First-principles data

When Zr2CO [R-3m] (-0.5% uniaxial strain along [0001]) is calculated with r2SCAN meta-GGA, the phonon-limited basal-plane resistivity at 300 K is 12.99 μΩ cm, the c-axis electron-phonon resistivity at 300 K is 42.36 μΩ cm, the electron-phonon coupling strength λ is 0.478 and the average distance an electron travels between collisions at 300 K is 7.522 nm.
We ran r2SCAN meta-GGA on BaZnIn₃ [I4mm] and found that its phonon-limited basal-plane resistivity at 300 K is 16.93 μΩ cm, its c-axis electron-phonon resistivity at 300 K is 32.40 μΩ cm, its electron-phonon coupling strength λ is 0.419 and its average distance an electron travels between collisions at 300 K is 9.411 nm.